DFT results

| crystal | functional | elastic shear modulus [GPa] | Young's modulus [GPa] |
|---|---|---|---|
| R-phase BFO | r2SCAN+U+rVV10 | 50 | 132 |